Calculated properties

r2SCAN meta-GGA run on CdO (cadmium oxide) (Fm-3m, no. 225) finished: G_H = 53.66 GPa, Young's modulus (Voigt–Reuss–Hill average) = 143.8 GPa, elastic constant C11 = 226.0 GPa, elastic constant C12 = 111.4 GPa, elastic constant C44 = 51.36 GPa, Poisson's ratio (Voigt–Reuss–Hill average) = 0.340
DFT (PBEsol) run on Mn2CoAl (F-43m, no. 216), substitutional As on the Co site (As(Co)), 1-in-8 replacement (remark: doubtful) finished: substitution energy E_sub = 2.1 eV
DFT (PBEsol) run on La3Ni2Ge2 (Immm, no. 71), (100) surface plane, film thickness 6.4 Å finished: workfunction = 3.1 eV
SG4 run on InTe (indium monotelluride) (Fm-3m, no. 225) finished: electronic density of states near the Fermi level (within about 0.4 eV) = 0.430 states/eV per atom
DFT (PBEsol) run on tetragonal zirconia, substitutional Re on the Zr site (Re(Zr)), 1-in-16 replacement finished: total spin magnetic moment of the cell = 1 μB
r2SCAN meta-GGA run on Y2BiO2 (Fmmm, no. 69) finished: computed energy band gap = 0.0 eV [lab value: Y2BiO2 (I4/mmm): band gap = 0 eV (a metal, no gap)]
HSE06 hybrid DFT run on Rh3In (I4/mmm, no. 139), (100) surface plane, film thickness 5.9 Å finished: workfunction = 4.8 eV
HSE06 hybrid DFT run on 211 MAX phase Ta2AlC, substitutional In on the Ta site (In(Ta)), 1-in-16 replacement finished: substitution energy E_sub = 3.9 eV
HSE06 hybrid DFT run on Sc2Al3Ge2, thin (100)-oriented layer, around 10 Å in thickness, indices relative to the ordered structure's axes, outermost Al exchanged for In finished: computed energy band gap = 0.0 eV
r2SCAN meta-GGA run on TiPt5, thin (100)-oriented layer, thickness ~10 Å, Co replacing the outermost Pt atoms (remark: doubtful) finished: computed energy band gap = 0.0 eV
DFT (PBEsol) run on Nb4InGaB2 (P-6m2), neutral B vacancy, 32-atom cell, from the pure elements finished: formation enthalpy = 3.2 eV
DFT (PBEsol) run on Ag3In7Sn2 (P3m1, no. 156), neutral H in an interstitial position (H(i)), simulation box of 36 atoms finished: largest displacement magnitude among host-lattice atoms = 0.168 Å
HISS run on Hf2Zr7 (P-62m), Ti substituting for Zr (11-fold site), 1 in 21 finished: electronic density of states near the Fermi level (within about 0.4 eV) = 0.727 states/eV per atom
HISS run on FeAs, (001) film, about 9 Å thick, with Sb for the outermost As finished: electronic density of states near the Fermi level (within about 0.2 eV) = 0.157 states/eV per atom, spin polarisation of the electronic states near the Fermi level = 66.44 %, largest atomic spin magnetic moment = 2.970 μB
DFT (PBEsol) run on AgAlS2 (Pna21), (010) surface, 15.7 Å film finished: IP = 6.1 eV
HSE06 hybrid DFT run on ordered In0.6Ga0.4P (Cm, no. 8) finished: computed energy band gap = 1.5 eV
r2SCAN+rVV10 run on Sr2LaFe3O9 (P-3m1, no. 164), substitutional Ru on the Fe site (Ru(Fe)) (site 1 of 2), 1-in-9 replacement finished: electronic density of states near the Fermi level (within about 0.4 eV) = 0.214 states/eV per atom, spin polarisation of the electronic states near the Fermi level = -18.29 %, total spin magnetic moment of the cell = 35.23 μB, largest atomic spin magnetic moment = 3.439 μB
r2SCAN+SOC run on Ca2Pt6Si3 (P31m, no. 157), neutral Ca vacancy defect (Vac(Ca)), simulation box of 33 atoms finished: electronic density of states near the Fermi level (within about 0.4 eV) = 0.388 states/eV per atom
DFT (PBEsol) run on Zr2Ta2MoC5 (Cm, no. 8) finished: electronic density of states near the Fermi level (within about 0.4 eV) = 0.303 states/eV per atom
DFT (PBEsol) run on InSbTe2 (R3m), (11-20) surface, 10.7 Å film finished: surface energy σ = 0.3 J m⁻²
r2SCAN meta-GGA run on Pt7AlGe2 (I4/mmm, no. 139) finished: E_form = -0.5 eV atom⁻¹
DFT-LDA run on Ti2W2C3 (C2/m, no. 12) (remark: doubtful: it includes the strain energy of another functional's geometry) finished: E_form = -0.6 eV atom⁻¹
MS-B86bl run on HfZrTi2N4 (P4mm), (110) surface, 11.0 Å film (remark: doubtful: it includes the strain energy of another functional's geometry) finished: surface energy σ = 1.2 J m⁻²
N12 run on RaWF6 (R-3m), (11-20) surface, 11.4 Å film finished: workfunction = 3.9 eV
PBEsol+SOC run on Y2I3 (C2/m), Ti substituting for Y (9-fold site), 1 in 12 finished: total spin magnetic moment of the cell = 1.001 μB, largest atomic spin magnetic moment = 1.112 μB, maximum on-site orbital magnetic moment (absolute value) = 0.021 μB
mBEEF run on TiSiNbGe3 (C2, no. 5), (100) surface plane, film thickness 8.6 Å (remark: doubtful: it includes the strain energy of another functional's geometry) finished: surface energy σ = 1.6 J m⁻²
OFR2 run on Fe2Pd3Ni7 (Cmmm, no. 65) (remark: doubtful: it includes the strain energy of another functional's geometry) finished: energy relative to the composition-weighted average of Fe5Ni7 and Pd5Ni7 in their Cmmm forms = -37.60 meV per atom
mBEEF run on In2AlN2P (Imm2, no. 44), (010) surface plane, film thickness 7.5 Å finished: workfunction = 4.2 eV
vdW-DF2 run on V2Te (P4/nmm) finished: electronic density of states near the Fermi level (within about 0.4 eV) = 0.958 states/eV per atom
LAK run on post-titanite CaGe2O5, substitutional Bi on the Ca site (Bi(Ca)), 1-in-4 replacement (remark: doubtful: it includes the strain energy of another functional's geometry) finished: substitution energy E_sub = 7.0 eV
DFT (PBEsol) run on ordered CsBaAs0.5Sb0.5 (P4mm, no. 99) finished: mean atomic volume = 47 Å3/atom
DFT (PBEsol) run on Al2Ge2O7 (Fd-3m, no. 227) finished: E_form = -2.1 eV atom⁻¹